Compound, Symmetry, Theory, Magnetic moment per atom [μB/atom]
Sc8C3P2, C2/m, DFT-r2SCAN, 0.2
MnSc3Hf3N8, R-3m, DFT-r2SCAN, 0.0
Cs3Rb2VF9, P-1, r2SCAN+U, 0.1
V4W, R-3m, DFT-r2SCAN, 0.0
Sc2FePtC, P4/mmm, DFT-r2SCAN, 0.0
K2CuMnCl6, I4/mmm, r2SCAN+U, 0.4
K4Ce3TiS8, R-3m, r2SCAN+rVV10, 0.2
BaFeCoAs2, I-4m2, DFT-r2SCAN, 0.0
Sr2LaCu3O6, P4/mmm, r2SCAN+U, 0.0
AgCoCrF6, P-31c, r2SCAN+U, 0.7
Gd2Ge2O7, C2/m, DFT-r2SCAN, 0.0
Rb2MoCl2F4, C2/m, r2SCAN+U, 0.0
Rb3NpGe2O8, C2/m, DFT-r2SCAN, 0.1
La4FeGa, P-1, DFT-r2SCAN, 0.0
Sr3Cu3(PO4)4, P21/c, DFT-r2SCAN, 0.0
Yb6Mn23, Fm-3m, DFT-r2SCAN, 1.1